Simulation summary

Task: estimate the rev-vdW-DF2 result for the dissociation step *CNC(CH2)NC → *CH2CNC + *CN on the (111) facet of Rh (remark: not checked against measurements).
Answer: ΔE_rxn (species adsorbed separately) 0.53 eV